{"compound": "Ni5O8", "space_group": "C2/m", "system": "neutral nickel-site vacancy (site 3 of 3), simulation box of 26 atoms", "method": "optB88-vdW", "remark": "not the ground state; doubtful: the moment doesn't fit the electron count, so bands are partly filled on this k-mesh", "net spin magnetisation per cell [Bohr magnetons]": 4.577, "largest on-site spin moment [Bohr magnetons]": 1.171}
{"compound": "ScPt6Al", "space_group": "P4/mmm", "method": "WC", "average DOS within approximately ±0.4 eV of the Fermi level [states/eV per atom]": 0.566}
{"compound": "Ca2AuGa", "space_group": "P4/mmm", "system": "(110) surface, 5.0 Å film", "method": "LDA", "remark": "doubtful: it includes the strain energy of another functional's geometry", "surface energy σ [J m-2]": 0.91}
{"compound": "La6ZnBi2", "space_group": "P-62m", "method": "PBEsol", "C33 [GPa]": 60.63, "C44 [GPa]": 24.94, "Poisson's ratio ν_H in the Hill approximation": 0.340, "longitudinal wave speed c_L in a polycrystal [km s⁻¹]": 3.051, "transverse sound velocity v_t of the polycrystalline aggregate [km s⁻¹]": 1.504, "elastic Debye temperature θ_D [K]": 159.3}